- Pt(111) (clean surface), Xe atom (bonded to Pt of the surface) of reacted XeF2 (split into Xe (on Pt) and 2 × F (on Pt)), coverage 0.94 per nm²: RPBE ΔSCF on r²SCAN+rVV10 geometries (remark: its lab check passed, but had no case like this; other products may be lower) Xe 3d5/2 core-level binding energy (CLBE, Fermi-level reference, aligned to one measured peak) 668.82 eV